First-principles data

- shorted thin-film capacitor of wurtzite-structured Zn0.67Mg0.33O(0001) with Nb-terminated NbN(111) as top and bottom electrodes, 8 cation planes thick, ordered alloy with zigzag chains of the rarer cation, rock-salt NbN strained to fit the film, single domain, at the interface that the polarization points toward: r²SCAN+rVV10 (remark: not checked against measurements; an interface reacted; the film reconstructed here) N_contacts/A for O(film)–Nb(electrode) 14.7 per nm², length of the shortest contact between oxygen in the film and niobium in the electrode 2.08 Å, average length of interfacial contacts between O atoms of the film and Nb atoms of the electrode 2.17 Å, N_contacts/A for Zn(film)–Nb(electrode) 22.0 per nm², length of the shortest contact between zinc in the film and niobium in the electrode 2.74 Å, average length of interfacial contacts between Zn atoms of the film and Nb atoms of the electrode 2.87 Å